Simulation summary

| crystal | symmetry | method | result |
|---|---|---|---|
| Cs₃EuI₅ | I4/mcm, No. 140 | DFT (PBE) | magnetization M 0.78 μB per atom |
| CdNiO₃ | R3̄, No. 148 | DFT (r2SCAN) | theoretical E_gap 1.13 eV |